r2SCAN predicts that rhenium at the coincidence-lattice interface of molybdenum (110) with the nitrogen-terminated (0001) face of WC-type TaN (area per solute 1.05 nm², supercell with 15:14 surface cells, rotation angle 0.4°, in-plane strains in TaN of 1.4% and -0.7%) (remark: not checked against measurements; an idealized interface, with no sites tried inside the TaN; the fracture surfaces are metastable; may not be fully relaxed) has a free-surface segregation energy from a substitutional site in bulk Mo (negative if bound) (solute on the Mo fracture surface) of -0.11 eV.
r2SCAN predicts that S at the coincidence interface of Mo(110) with β-Si3N4(0001) (one solute atom per 1.05 nm², matched at 15:2 surface cells, rotated by 19.5°, Si3N4 strained by 3.6% and 1.5%) (remark: not checked against measurements; an idealized interface, with no sites tried inside the Si3N4; the fracture surfaces are metastable; includes a transfer of charge that parted faces wouldn't have) has a free-surface segregation energy from a substitutional site in bulk Mo (negative if bound) (solute on the Si3N4 fracture surface) of -3.00 eV.
r2SCAN predicts that Sn at the Σ13 (510)[001] symmetric tilt grain boundary in bcc Mo (one solute atom per 0.76 nm²) (remark: not checked against measurements) has a free-surface segregation energy from a substitutional site in bulk Mo (negative if bound) (solute at its most stable site on either fracture surface) of -2.95 eV.
r2SCAN predicts that Ta-segregated Mo(110)/Ru(0001) coincidence interface (interfacial solute density of one atom per 1.05 nm², 15:16 surface cells in coincidence at 24.7°, ruthenium layer strained by 3% and 0.9%) (remark: not checked against measurements; an idealized interface, with no sites tried inside the Ru) has a free-surface segregation energy from a substitutional site in bulk Mo (negative if bound) (solute on the Mo fracture surface) of 0.02 eV.
r2SCAN gives interfacial Sn in the Mo(110)/Al<sub>2</sub>O<sub>3</sub>(0001) coincidence interface (alpha polymorph of Al<sub>2</sub>O<sub>3</sub>, Al-terminated) (area per solute 0.77 nm², supercell with 11:4 surface cells, rotation angle 7.1°, in-plane strains in Al<sub>2</sub>O<sub>3</sub> of 2.4% and -3.9%) (remark: not checked against measurements; an idealized interface, with no sites tried inside the Al2O3; the cell's two interfaces act on each other across the thin layer) a free-surface segregation energy from a substitutional site in bulk Mo (negative if bound) (solute on the Mo fracture surface) of -3.05 eV.
r2SCAN predicts that interfacial In at coincident Mo(001)/TiN(001) (area per solute 0.79 nm², supercell with 8:9 surface cells, rotation angle 45°, in-plane strains in TiN of -0.7% and -0.7%) (remark: not checked against measurements; an idealized interface, with no sites tried inside the TiN) has a free-surface segregation energy from a substitutional site in bulk Mo (negative if bound) (solute on the TiN fracture surface) of -0.15 eV.